{"formula": "beta-cristobalite silicon(IV) oxide", "sg": "Fd-3m, #227", "lab value": "density = 2.2 g/cm³ (β-cristobalite), a = 7.17 Å (β-cristobalite, cubic cell description)", "xc": "DFT (PBEsol)", "ρ_calc [g/cc]": 1.941, "average nearest-neighbor distance [Å]": 1.610, "lattice parameter along the a axis [Å]": 7.437, "minimum Si–neighbor distance d_min [Å]": 1.610}
{"formula": "Y10CdAg", "sg": "Pmmm", "xc": "r2SCAN meta-GGA", "ρ_calc [g/cc]": 5.012, "average nearest-neighbor distance [Å]": 3.376}